DFT results

Formula, Space group, Case, Method, Remark, Result
baddeleyite-type HfO2, -, "Sn_{Hf}–C_{O} complex, oxygen site having 3 hafnium neighbours, mean distance 2.08 Å, excess of spin-up over spin-down worth 0 μB at charge +2 and 1 μB at charge +1, charge +2 relaxed to a metastable form", DFT (r2SCAN), "a lower electronic state was found; one charge is never the lowest (negative U); such barriers missed their lab check, and real ones can be far lower", Marcus capture barrier (electron capture at charge +2) 0.65 eV
wurtzite GaN, -, "Mg_{Ga}–Be_{Ga} complex, net spin moment: 1 μB for charge +1, 0 μB for charge 0", DD-r²SCAN, "one charge is never the lowest (negative U); the spin is unsure; from an extrapolated curve; such barriers missed their lab check, and real ones can be far lower", Marcus capture barrier (electron capture at charge +1) 0.76 eV; classical capture barrier from the configuration-coordinate curves (hole capture at charge 0) 0.05 eV; Marcus capture barrier (hole capture at charge 0) 0.05 eV
α-Al2O3, R-3c, "Ni_{Al} defect, net spin moment: 1 μB for charge 0, 2 μB for charge -1", DFT (r2SCAN), "such barriers missed their lab check, and real ones can be far lower", Marcus capture barrier (hole capture at charge -1) 0.12 eV
cubic Y2O3, Ia-3, "Ni on Y's site, on the Y site with 6 O neighbours at a mean 2.28 Å, net spin 1 μB at charge +2 and 0 μB at charge +1, in a metastable form at charge +2", hybrid DFT (HSE06), "the same atoms are lower as another defect; the host also self-traps holes; from an extrapolated curve; such barriers missed their lab check, and real ones can be far lower", Marcus capture barrier (hole capture at charge +1) 0.17 eV
c-In2O3, -, "V_{In}–Mg_{In} complex, on In bonded to 6 O at 2.18 Å on average and In bonded to 6 O at 2.19 Å on average, magnetization 2 μB per cell at charge 0 and 1 μB per cell at charge -1", HISS, "the carrier changes its orbital on the way; one vibration describes it poorly; the host also self-traps holes; such barriers missed their lab check, and real ones can be far lower", Marcus capture barrier (hole capture at charge -1) 0.01 eV
wurtzite AlN, -, "V_{Al}–Zn_{Al} complex, net spin moment: 3 μB for charge -1, 2 μB for charge -2", DD-r²SCAN, "the spin is unsure; the pair isn't bound at some charges; the carrier moves to other atoms on the way, and a lower barrier may exist; such barriers missed their lab check, and real ones can be far lower", Marcus capture barrier (hole capture at charge -2) 1.49 eV
tetragonal SrTiO3, I4/mcm, "vacancy of Sr, net spin 1 μB at charge -1 and 0 μB at charge -2", DD-r²SCAN, "one charge is never the lowest (negative U); depends on the cell's size; may include a distortion of the host itself; from an extrapolated curve; such barriers missed their lab check, and real ones can be far lower", Marcus capture barrier (electron capture at charge -1) 0.69 eV; classical capture barrier from the configuration-coordinate curves (hole capture at charge -2) 0.11 eV; Marcus capture barrier (hole capture at charge -2) 0.11 eV
rutile TiO2, P42/mnm, "Au on Ti's site, net spin 0 μB at charge +1 and 1 μB at charge 0", DD-r²SCAN, "one charge is never the lowest (negative U); depends on the cell's size; a lower state was found; such barriers missed their lab check, and real ones can be far lower", Marcus capture barrier (electron capture at charge +1) 0.11 eV